| crystal | system | method | remark | parent-crystal ΔE vs. bulk monoclinic (P21/c) [meV per cation] |
|---|---|---|---|---|
| unsupported (001) nanosheet comprising 6 cationic layers of t-HfO₂ (P42/nmc) | indices for (a, b, c) = (3.6, 3.6, 5.2) Å, 1 H₂O(ads) per 25 Å² on each side | HSE06 on r2SCAN+rVV10 geometries | not checked against measurements | 154.7 |
| substrate-free ZrO₂ film 6 cation layers thick, cut parallel to the (100) plane of the non-polar Pbcn crystal | indices for (a, b, c) = (5.0, 5.6, 5.2) Å, 2 H₂O(ads) per 29 Å² on each side | r2SCAN+rVV10 | not checked against measurements | 142.5 |